Simulation summary

Crystal & Space group & System & Theory & Result \\
\hline
La-Pt-Ga compound La2PtGa & No. 123 & - & DFT (PBEsol) & resistivity times mean free path, ρλ (in the basal plane) 16.08 10⁻¹⁶ Ω m²; resistivity times mean free path, ρλ (along c) 15.16 10⁻¹⁶ Ω m²; Poisson's ratio (Hill average) 0.369; longitudinal speed of sound in a polycrystal 3.317 km/s; transverse speed of sound in a polycrystal 1.510 km/s; elastic Debye temperature 174.2 K \\
palladium (Pd) & - & -1.5% equibiaxial strain in (111) & r2SCAN meta-GGA & resistivity times mean free path, ρλ (in the basal plane) 3.962 10⁻¹⁶ Ω m²; resistivity times mean free path, ρλ (along c) 5.347 10⁻¹⁶ Ω m²; energy relative to the unstrained cell 5.454 meV/atom; mean in-plane stress, positive in tension -4.354 GPa \\